First-principles data

- Si3Ge (P-4m2) with Al on 0.521% of the Si sites (1.9×10²⁰ cm⁻³), ordered alloy, periodic array of neutral dopants, site beside 2 Si and 2 Ge, at the undoped r2SCAN lattice, site symmetry mm2, no spin-orbit coupling: LAK on r2SCAN geometries (remark: not checked against measurements; another form is close in energy, and other methods may prefer it) E$_V$ − E$_F$ 0.104 eV, depth of the Fermi level below the CBM 0.998 eV